Computed values

[r²SCAN+rVV10 shifted to the HSE06 gap] Cs₂PbO₂ (P-1): principal refractive index at 589 nm (46° from b) = 2.05, principal refractive index at 589 nm (axis inclined 44° to c) = 2.06, refractive index at 589 nm in a direction 25° from the a axis = 2.12